{"formula": "monoclinic InGa4AlP4Sb2", "sg": "Cm", "xc": "PET-MAD-S 1.6 (machine-learned potential)", "E_form [eV per atom]": -0.3}
{"formula": "orthorhombic BaCaGa6SiGe", "sg": "Amm2", "xc": "r²SCAN", "E_form [eV per atom]": -0.4}
{"formula": "tetragonal Mo8Cr", "sg": "I4/mmm", "xc": "HSE06", "remark": "doubtful: it includes the strain energy of another functional's geometry", "E_form [eV per atom]": 0.2}
{"formula": "tetragonal Ba2AgO4", "sg": "I4/mmm", "xc": "MACE-MPA-0 (machine-learned potential)", "E_form [eV per atom]": -1.7}
{"formula": "orthorhombic ScNiGa2", "sg": "Cmcm", "xc": "r2SCAN+rVV10", "E_form [eV per atom]": -0.7}
{"formula": "rhombohedral Mg2Rh3Ge2", "sg": "R-3m", "xc": "r2SCAN+SOC", "remark": "doubtful: it includes the strain energy of another functional's geometry", "E_form [eV per atom]": -0.6}
{"formula": "orthorhombic Ti3Co2IrRh3Al3", "sg": "Imm2", "xc": "MACE-MPA-0 (machine-learned potential)", "remark": "doubtful: it relaxed to a cell whose proportions differ from the given one's by over 8%", "E_form [eV per atom]": -0.9}
{"formula": "hexagonal Sc3Pd2AlGa3", "sg": "P-6", "xc": "PBEsol", "E_form [eV per atom]": -0.8}
{"formula": "monoclinic Ag3Al", "sg": "C2/m", "xc": "LDA", "remark": "doubtful: it includes the strain energy of another functional's geometry", "E_form [eV per atom]": -0.1}
{"formula": "hexagonal CaY2Cu6", "sg": "P6/mmm", "xc": "PBEsol", "E_form [eV per atom]": -0.2}
{"formula": "trigonal TiTa2WN4", "sg": "P3m1", "xc": "PBEsol", "E_form [eV per atom]": -1.2}
{"formula": "cubic Sc2Ni6B", "sg": "Fm-3m", "xc": "PET-OMat-S (machine-learned potential)", "E_form [eV per atom]": -0.5}
{"formula": "Mg3CrN4", "sg": "Pmn21", "xc": "r²SCAN", "E_form [eV per atom]": -0.9}
{"formula": "tetragonal AgZnTe2", "sg": "I-42d", "xc": "PET-OMat-S (machine-learned potential)", "E_form [eV per atom]": -0.2}
{"formula": "monoclinic CdAl4As2P2S", "sg": "Pm", "xc": "r2SCAN+D4", "E_form [eV per atom]": -0.7}
{"formula": "CsTl3Cd2Ti2O8", "sg": "P-4", "xc": "r²SCAN", "E_form [eV per atom]": -1.9}